Simulation summary

[PBEsol] Ta2MoWN4 (space group P-6m2), 2 + 2 superlattice: calculated band gap = 0.0 eV